Calculations on Cl1 P1 Se1 (P2₁/m) (cell parameters taken from AsSeCl) with rev-vdW-DF2 yield a strong-absorption onset (α = 10 μm⁻¹) of 1.932 eV, a reflectance R at λ = 589 nm of 39.15 %, a 589 nm refractive index of 4.186, an imaginary refractive index (589 nm) of 0.789, a 193 nm refractive index of 1.034 and an imaginary refractive index (193 nm) of 1.606.
With GGA-PBEsol, we obtain for C4 Hf1 Si1 Ta2 (P3m1) a lowest zone-center optical phonon frequency (negative if imaginary) of 61.81 1/cm.
Measurements on unstrained Bi2O3 (β, tetragonal, P-421c) find a band gap of 2.58 eV. Calculations on epsilon-Bi₂O₃ (Pccn) (+1% strain applied along the [100] axis) with HSE yield a theoretical smallest direct gap of 3.262 eV and a median optical excitation energy of 7.059 eV.
With r2SCAN+D4, we obtain for C₆H₈Cl₄Hg₂N₂ (P-1) a hole effective mass (harmonic mean over directions) of 1.371 mₑ.